crystal & system & theory & remark & result \\
\hline
adsorbed hexafluoro-1,3-butadiene on a bare Al(111) surface & non-dissociative adsorption, θ = 0.91 nm⁻² & r2SCAN+rVV10 & at best metastable, as a reacted form is lower in r2SCAN+rVV10 & shortest C-Al bond length between adsorbate and surface 2.10 angstrom; largest change in C–C bond distance upon adsorption 0.166 angstrom; maximum change in C–F bond length upon adsorption 0.080 angstrom \\
Al(C$_{2}$H$_{5}$)$_{3}$ adsorbed on an aluminum-terminated Al$_{3}$Ti(110) slab precovered with 12.9 fluorine atoms per nm² & slab area 1.4 × 10⁻¹⁴ cm² per cell & rev-vdW-DF2 & the surface itself rearranges; the search may have missed a lower arrangement of the layer; may include a further rebuilding of the surface & minimum adsorbate–surface C–Al distance 2.36 angstrom; minimum adsorbate–surface H–Al distance 1.97 angstrom; longest Al-C bond length in the adsorbate 2.08 angstrom; maximum C-C bond length within the adsorbate 1.54 angstrom \\
CH$_{2}$CHNCH surface species on a NiAl(100) slab with aluminum termination & - & rev-vdW-DF2 & - & minimum adsorbate–surface C–Al distance 2.00 angstrom; minimum adsorbate–surface N–Al distance 1.97 angstrom; longest C-H bond length in the adsorbate 1.10 angstrom; longest C-N bond length in the adsorbate 1.48 angstrom; C–C bond length in the adsorbate 1.41 angstrom \\
CH3CHCH2 adsorbed on Al/Cu-terminated θ-CuAl2(101) & - & rev-vdW-DF2 & - & minimum adsorbate–surface C–Al distance 2.02 angstrom; longest C-H bond length in the adsorbate 1.11 angstrom; C–C bond length in the adsorbate 1.53 angstrom \\
atomic C adsorbed on Al-terminated γ-TiAl(110) precovered with 17.5 Al per nm² & slab area 1.37 × 10⁻¹⁴ cm² per cell & rev-vdW-DF2 & - & minimum adsorbate–surface C–Al distance 1.95 angstrom \\
Al(iPr-amd)(C2H5)2 adsorbed on Al/Cu-terminated η2-CuAl(001) (axes b < c < a) & iPr-amd: N,N'-diisopropylacetamidinate & rev-vdW-DF2 & some starts fell apart, so it may be short-lived & minimum adsorbate–surface C–Al distance 2.08 angstrom; minimum adsorbate–surface N–Al distance 2.03 angstrom; longest Al-C bond length in the adsorbate 2.51 angstrom; maximum C-C bond length within the adsorbate 1.54 angstrom; longest Al-N bond length in the adsorbate 2.02 angstrom; longest C-N bond length in the adsorbate 1.58 angstrom \\
ring-closed CCCHCHCH adsorbed on the aluminum-terminated (10$\bar{1}$1) face of Ni$_{2}$Al$_{3}$ & - & rev-vdW-DF2 & - & minimum adsorbate–surface C–Al distance 1.98 angstrom; maximum C-C bond length within the adsorbate 1.46 angstrom; C–H bond distance in the adsorbate 1.09 angstrom \\